Computed values

(110) VMn2As surface (space group Fm-3m), 12.0 Å thick | PBEsol+DMFT | highest long-lived on-site d-electron moment in the paramagnetic (PM) phase: 1.146 Bohr magnetons | maximum instantaneous local moment of a d shell: 2.280 Bohr magnetons | quasiparticle mass enhancement: 1.824
Ba2TiTaO6 (space group Fm-3m), neutral tantalum-on-titanium antisite, periodic cell with 40 atoms | PBEsol+DMFT | highest long-lived on-site d-electron moment in the paramagnetic (PM) phase: 0.320 Bohr magnetons | maximum instantaneous local moment of a d shell: 1.329 Bohr magnetons
CaPd6As4 (space group P-6m2), arsenic-site phosphorus (9-fold site), 1 in every 12 substituted | PBEsol+DMFT | highest long-lived on-site d-electron moment in the paramagnetic (PM) phase: 0.031 Bohr magnetons | maximum instantaneous local moment of a d shell: 0.779 Bohr magnetons
(11-20) TiCoSi4 surface (space group R-3m), 3.6 Å thick | PBEsol+DMFT | highest long-lived on-site d-electron moment in the paramagnetic (PM) phase: 0.269 Bohr magnetons | maximum instantaneous local moment of a d shell: 1.658 Bohr magnetons | quasiparticle mass enhancement: 1.226